First-principles data

Q: What does HISS give for a (0 1 0) slab of AgCuGeSe₃ (Cc, no. 9) (18.1 Å film)?
A: The electron affinity is 4.7 eV.

Q: What does GAM give for the (11-20) surface of Ga4BP4Sb (R3m) (7.6 Å film)?
A: The electron affinity is 4.2 eV.

Task: estimate the SG4 result for a two-dimensional (2D) nanosheet of SnTeS₄ (C2/m, no. 12) (3 layers).
Answer: electron affinity 5.0 eV

Q: What does TM give for a sheet of In3GaSe3S (Pm) (1 layer) (remark: doubtful)?
A: The electron affinity is 4.1 eV.

Task: estimate the DFT (r2SCAN) result for the (110) surface of TaN (I41md) (9.2 Å film).
Answer: electron affinity 2.6 eV

Task: estimate the revTPSS result for a (0 1 0) slab of ordered PbS₀.₄Se₀.₂Te₀.₄ (Imm2, no. 44) (6.2 Å film).
Answer: electron affinity 3.0 eV

Task: estimate the rVV10 result for a two-dimensional (2D) nanosheet of CaMnCl₄ (P2/m, no. 10) (1 layer).
Answer: electron affinity 4.6 eV

Task: estimate the mBEEF result for a (0 1 0) slab of ScAgTe₂O₈ (Cmmm, no. 65) (7.1 Å film).
Answer: electron affinity 6.0 eV

Q: What does HISS give for the (010) surface of LaLu2AlO6 (Pmn21) (11.1 Å film)?
A: The electron affinity is 1.3 eV.

Task: estimate the DFT (r2SCAN) result for a (1 0 0) slab of ordered Mg₀.₄Cd₀.₆S₀.₆Se₀.₄ (Imm2, no. 44) (6.2 Å film).
Answer: electron affinity 3.7 eV

Task: estimate the r2SCAN+D4 result for a (0 1 0) slab of ordered Mg₀.₂₅Zn₀.₇₅S₀.₂₅Se₀.₇₅ (Cm, no. 8) (8.0 Å film).
Answer: electron affinity 3.3 eV

Task: estimate the MS2 result for a (0 0 1) slab of CsZnI₃ (C2/m, no. 12) (12.3 Å film).
Answer: electron affinity 2.1 eV

Q: What does DFT (r2SCAN) give for a (0 1 0) slab of Ti₂Se₃ (P2₁/m, no. 11) (5.3 Å film)?
A: The electron affinity is 4.8 eV.

Q: What does SG4 give for a (0 1 0) slab of Pb₄SnSe₄Te (Cm, no. 8) (8.7 Å film)?
A: The electron affinity is 3.5 eV.

Task: estimate the r2SCAN+rVV10 result for a (0 1 0) slab of SrW₂O₆ (C2/m, no. 12) (13.2 Å film).
Answer: electron affinity 4.6 eV

Task: estimate the DFT (PBEsol) result for a (0 1 0) slab of ZnSnPSb (Cc, no. 9) (4.2 Å film).
Answer: electron affinity 4.3 eV

Task: estimate the hybrid DFT (HSE06) result for a (0 0 1) slab of scheelite-type CsTcO₄ (I4₁/a, no. 88) (13.9 Å film).
Answer: electron affinity 3.2 eV

Task: estimate the TASK result for a (0 1 0) slab of ordered Hg₀.₅Zn₀.₅S (Pmc2₁, no. 26) (20.7 Å film).
Answer: electron affinity 4.0 eV

Q: What does DFT (LDA) give for a (1 1 0) slab of wolframite-type ScTaO₄ (11.0 Å film)?
A: The electron affinity is 3.4 eV.

Task: estimate the DFT (PBEsol) result for a (101̄0) slab of Na₃LaCl₆ (R3̄, no. 148) (8.1 Å film).
Answer: electron affinity 3.0 eV

Q: What does hybrid DFT (HSE06) give for a slab model of the (100) surface of K₂NaNbSe₄ (about 12 Å thick (on the ordered crystal's own axes))?
A: The electron affinity is 3.7 eV.

Q: What does DFT (LDA) give for a two-dimensional (2D) nanosheet of ordered ScSBr₀.₅I₀.₅ (Pmm2, no. 25) (1 layer) (remark: doubtful)?
A: The electron affinity is 4.6 eV.

Task: estimate the DFT (PBEsol) result for the (001) surface of BaSnO3 (C2/c) (11.0 Å film).
Answer: electron affinity 2.8 eV
As measured, BaSnO3 (Pm-3m) has an electron affinity of 3.91 eV.

Q: What does DFT (r2SCAN) give for a (112̄0) slab of ZnAl₄As₄Se (R3m, no. 160) (6.0 Å film)?
A: The electron affinity is 4.8 eV.